Calculated properties

Al8P3As5 (Amm2); PBEsol; harmonic average of the effective mass of holes over crystal directions 0.290 m_e